Calculated properties

DFT (r2SCAN) gives the (010) surface plane of magnesium cadmium sulfide (MgCdS2) in Cm, monoclinic (10.2 Å film) an electron affinity of 3.60 eV. hybrid DFT (HSE06) gives the (100) surface plane of In3Al2As4Sb in Imm2, orthorhombic (8.5 Å film) an electron affinity of 3.77 eV. HSEsol predicts that the (001) surface plane of nickel zinc oxide (Ni4ZnO5) in Immm, orthorhombic (21.9 Å film) (remark: not the ground state; doubtful: this k-mesh is coarse for a metal) has an electron affinity of 3.33 eV. DFT (PBEsol) gives the (110) surface plane of lithium thallium mercury telluride (LiTlHgTe2) in C2/m, monoclinic (8.6 Å film) an electron affinity of 3.84 eV. DFT (LDA) predicts that the (11-20) surface plane of Sr3SSe2 in P-3m1, trigonal (4.3 Å film) has an electron affinity of 1.63 eV. HSE12s gives the (110) surface plane of intermetallic CaAuBi in F-43m, cubic (4.8 Å film) an electron affinity of 3.16 eV. DFT (PBEsol) gives a (001) film of In2HfO5 (about 11 Å thick (on the ordered crystal's own axes), with Sc for the outermost In) an electron affinity of 2.42 eV. r2SCAN+D3(BJ)-ATM gives the (11-20) surface plane of barium vanadium ruthenium oxide (BaVRuO6) in P312, trigonal (7.7 Å film) (remark: not the ground state) an electron affinity of 4.61 eV. DFT (PBEsol) predicts that the (001) surface of InNbO4 in P2/c (5.1 Å film) has an electron affinity of 4.29 eV. HISS gives the (100) surface of Mg2Sn2GeO8 in C2/m (15.0 Å film) an electron affinity of 2.70 eV. r2SCAN+rVV10 predicts that a sheet of SnTeS4 has an electron affinity of 5.14 eV. HISS gives the (11-20) surface of RbTlI2 in R3m (12.3 Å film) an electron affinity of 2.07 eV. HSE12 predicts that the (100) surface plane of mercury thallium chloride (HgTlCl) in P4/nmm, tetragonal (8.7 Å film) has an electron affinity of 3.38 eV. rVV10 predicts that a sheet of chromium gallium selenide (CrGaSe3) in P2_1/m, monoclinic (1 layer) has an electron affinity of 4.93 eV. DFT (PBEsol) gives the (100) surface plane of FeAsO4 in Pmn2_1, orthorhombic (5.8 Å film) (remark: not the ground state) an electron affinity of 6.61 eV. DFT (LDA) predicts that the (100) surface of CaFeCoC2 in I-4m2 (6.8 Å film) has an electron affinity of 4.19 eV.